DFT results

amorphous Ge89Ti11 oxide | r2SCAN+rVV10 (remark: a learned potential made the glass; this method failed its lab check; its conductivities tend to be low) | Allen-Feldman thermal conductivity at 300 K 0.584 W/(m K) | thermal diffusivity at 300 K 0.314 mm²/s
amorphous Zn80Mg11Ga9 oxide | r2SCAN+rVV10 (remark: a learned potential made the glass; this method failed its lab check; its conductivities tend to be low) | Allen-Feldman thermal conductivity at 300 K 0.774 W/(m K) | thermal diffusivity at 300 K 0.288 mm²/s
non-crystalline Si0.93Sr0.07Ox | r2SCAN+rVV10 (remark: a learned potential made the glass; the cells have voids; this method failed its lab check; its conductivities tend to be low) | Allen-Feldman thermal conductivity at 300 K 0.859 W/(m K) | thermal diffusivity at 300 K 0.521 mm²/s
non-crystalline Se0.62Te0.22Ge0.16 | r2SCAN+rVV10 (remark: a learned potential made the glass; this method failed its lab check; its conductivities tend to be low) | Allen-Feldman thermal conductivity at 300 K 0.131 W/(m K) | thermal diffusivity at 300 K 0.105 mm²/s